## CoNiAl5(010) slab in #8, 4.2-Å-thick slab
GGA-PBE results
N(E) within ~0.2 eV of E_F: 0.735 states/eV per atom

## ScAlN2 in #166, point defect V_Sc⁰, biaxially strained by +2% in the (0001) plane ({111} in cubic notation), cell of 32 atoms, elemental reference states
r²SCAN results
remark: doubtful: it includes the strain energy of another functional's geometry
E_form: 9.68 eV

## Ta2AsP in Imm2, (100) surface, 5.0 Å film
GGA-PBEsol results
E_surf: 2.73 J m-2

## LaNbO4(001) slab in #88, 11.7-Å-thick slab
GGA-PBE results
CBM depth below vacuum: 3.02 eV